Computed values

Within r²SCAN, CInZr2 MAX phase is found to have a phonon-limited resistivity at 300 K along the most conductive direction (r2SCAN) of 11.35 micro-ohm cm.

Within r²SCAN, FN2Ti2 [#139] is found to have a phonon-limited resistivity at 300 K along the most conductive direction (r2SCAN) of 30.69 micro-ohm cm.

rock-salt HfN [#225] was studied in r²SCAN, where its phonon-limited resistivity at 300 K along the most conductive direction (r2SCAN) equals 15.64 micro-ohm cm.

Within r²SCAN, Cu2RuZn5 [#139] is found to have a phonon-limited resistivity at 300 K along the most conductive direction (r2SCAN) of 17.46 micro-ohm cm, a ρ_max/ρ_min over crystal directions in r2SCAN of 2.38, a Ziman resistivity ρe-ph at T = 77 K (r²SCAN) of 4.38 micro-ohm cm, a r2SCAN relative temperature coefficient of the electron-phonon resistivity, d(ln ρ)/dT, at 300 K of 0.347 % per K, an electron transport lifetime τtr at 300 K (Drude model, r2SCAN) of 8.5 fs and a plasma energy ħω_p (r2SCAN) of 5.15 eV.

Within r²SCAN, In3Se4 [R-3m] is found to have a phonon-limited resistivity at 300 K along the most conductive direction (r2SCAN) of 70.08 micro-ohm cm, a ρ_max/ρ_min over crystal directions in r2SCAN of 7.52, a Ziman resistivity ρe-ph at T = 77 K (r²SCAN) of 22.41 micro-ohm cm, a r2SCAN relative temperature coefficient of the electron-phonon resistivity, d(ln ρ)/dT, at 300 K of 0.340 % per K, an electron transport lifetime τtr at 300 K (Drude model, r2SCAN) of 4.5 fs and a plasma energy ħω_p (r2SCAN) of 3.31 eV.

Within r²SCAN, C2GaHf4 [#63] is found to have a phonon-limited resistivity at 300 K along the most conductive direction (r2SCAN) of 20.90 micro-ohm cm.

Within r²SCAN, As2Pt8Y [#12] is found to have a phonon-limited resistivity at 300 K along the most conductive direction (r2SCAN) of 34.27 micro-ohm cm.

Within r²SCAN, Rh2Sr2Zn [#71] is found to have a phonon-limited resistivity at 300 K along the most conductive direction (r2SCAN) of 15.45 micro-ohm cm, a ρ_max/ρ_min over crystal directions in r2SCAN of 2.12, a Ziman resistivity ρe-ph at T = 77 K (r²SCAN) of 4.05 micro-ohm cm, a r2SCAN relative temperature coefficient of the electron-phonon resistivity, d(ln ρ)/dT, at 300 K of 0.343 % per K, an electron transport lifetime τtr at 300 K (Drude model, r2SCAN) of 18.0 fs and a plasma energy ħω_p (r2SCAN) of 3.77 eV.